First-principles data

Within r²SCAN, NiCu6S7 (P3m1, #156) is found to have a crystallographic density D_x of 4.68 g/cc, an E_hull (compound itself excluded from the hull) of 23 meV atom⁻¹ and a crystal binding energy relative to isolated atoms of 3.78 eV per atom. Within r²SCAN, WSrBaO5 (P21/m, #11) is found to have a crystallographic density D_x of 5.84 g/cc, an E_hull (compound itself excluded from the hull) of 73 meV atom⁻¹ and a crystal binding energy relative to isolated atoms of 6.13 eV per atom. Within r²SCAN, Fe4CaSrAs4 (Cmmm, #65) is found to have a crystallographic density D_x of 5.60 g/cc, an E_hull (compound itself excluded from the hull) of 4 meV atom⁻¹, a crystal binding energy relative to isolated atoms of 4.01 eV per atom and a DOS(E_F) of 0.10 per eV per atom. VLiCs2S4 (Fddd, #70) was studied in r²SCAN, where its crystallographic density D_x equals 3.05 g/cc, its E_hull (compound itself excluded from the hull) equals 21 meV atom⁻¹ and its crystal binding energy relative to isolated atoms equals 3.83 eV per atom.